Simulation summary

## amorphous InGaZnO4 quenched at 3 K/ps, O atom (bonded to 2 Ga and 1 Zn; to 3 Ga and 1 Zn without the defect; 3.03 Å from the defect) at an O vacancy holding one H (charge +1; as H on metal; the missing O was bonded to 2 In and 1 Ga; nearest metals Ga at 1.9 Å, In at 2.0 Å, In at 2.4 Å, Ga at 3.3 Å and Zn at 3.4 Å)
DFT-r2SCAN results
remark: not checked against measurements; a learned potential made the glass; without the cell's charged background, about 0.2 eV higher per unit of positive charge; with the core hole its sign may differ
O 1s binding energy shift in the initial-state approximation, relative to the O mean in the pristine film: 0.61 eV
O 1s binding energy shift in the initial-state approximation, relative to the same atom without the defect: 0.05 eV

## amorphous phase of In-Ga-Zn-O with 1:1:4 cation stoichiometry, O atom (bonded to 1 In and 3 Zn; 2.91 Å from the defect) at interstitial H (charge +1; as a hydroxyl; nearest metals Ga at 2.5 Å, Zn at 2.5 Å, Zn at 2.5 Å, Zn at 2.6 Å and Zn at 2.9 Å)
DFT-r2SCAN results
remark: not checked against measurements; a learned potential made the glass; without the cell's charged background, about 0.2 eV higher per unit of positive charge; with the core hole its sign may differ
O 1s binding energy shift in the initial-state approximation, relative to the O mean in the pristine film: 0.26 eV
O 1s binding energy shift in the initial-state approximation, relative to the same atom without the defect: 0.20 eV